Formula, Symmetry, Functional, Remark, Computed band gap [eV]
Sn2CdCu3O6, P4mm, vdW-DF-cx, "doubtful: a missing or small moment may come from starting with too little spin, or none", 0.00